{"compound": "InGaZnO4 (amorphous, low density, 5.53 g/cm³)", "system": "O atom (bonded to 1 In, 1 Ga and 1 Zn; 3.86 Å from the defect) at interstitial H (charge -1; as a hydroxyl; nearest metals Zn at 2.3 Å, Zn at 2.4 Å, Ga at 3.0 Å, In at 3.0 Å and Zn at 3.0 Å)", "method": "r2SCAN meta-GGA", "remark": "such values missed their lab check; a learned potential made the glass; metals trap two of the electrons, and in HSE06 such forms are almost never as stable as charge +1; includes a lasting rearrangement of the glass", "¹⁷O quadrupolar coupling constant C_Q [MHz]": 5.73, "quadrupolar asymmetry parameter ηQ": 0.60}
{"compound": "α-cristobalite SiO2(101) slab terminated by 4.9 single Si–OH groups per nm² of surface", "system": "etch step (*O)3SiH + HF(g) + H2O(g) → (*O)3SiF + H2(g) + H2O(g) (HF replacing H, with H2O as the proton's relay), periodic slab with a lateral area of 1.63 nm²", "method": "HSE06-D3(BJ)//r2SCAN+rVV10", "bottom of the slab's unoccupied states relative to vacuum at the end of the step, with any evolved gas removed [eV]": -1.40}